Within LDA on r2SCAN+rVV10 geometries, a vacuum-separated Hf0.5Zr0.5O2 (100) slab containing 12 cation planes and constructed from the non-centrosymmetric orthorhombic structure (space group Pca2_1) (polarization along the c axis, alternating Hf/Zr layers, bare surfaces) (remark: not checked against measurements) is found to have a surface energy (mean of both faces) of 1.83 J/m2, a ΔE vs. bulk monoclinic (P21/c) of 286.4 meV per cation, an E(parent bulk) − E(monoclinic P21/c bulk) of 43.3 meV per cation and a vacuum level difference between the polar faces (positive minus negative) of -0.41 eV. Within PBEsol on r2SCAN+rVV10 geometries, a free-standing (100) film of 6 cation layers cut from monoclinic (P21/c) HfO2 (with 1 × (3 O replaced by 2 N) on each face per 27 Å² cell) (remark: not checked against measurements) is found to have a surface energy (mean of both faces, relative to the crystal and free NH3 and H2O at 0 K) of 4.50 J/m2, an excess energy over the bulk monoclinic (P21/c) polymorph and free NH3 and H2O molecules at 0 K of 1274.2 meV per cation, an oxygen-to-nitrogen exchange reaction energy of the bare film with NH3, evolving H2O, per 3 O replaced by 2 N (negative when favoured) of 4.563 eV and an absolute vacuum-level difference between the two surfaces of 0.11 eV. a freestanding (010)-oriented monoclinic ZrO2 (P21/c) thin film with a thickness of 6 cation layers (+1.5% in-plane biaxial strain, unpassivated) was studied in r2SCAN on r2SCAN+rVV10 geometries (remark: not checked against measurements), where its surface energy (mean of both faces, relative to the equally strained crystal) equals 1.46 J/m2, its energy difference ΔE relative to the undeformed monoclinic (P21/c) bulk crystal equals 423.7 meV per cation, its E_bulk(parent crystal, same strain) − E_bulk(monoclinic P21/c, unstrained) equals 3.7 meV per cation and its absolute vacuum-level difference between the two surfaces equals 0.00 eV.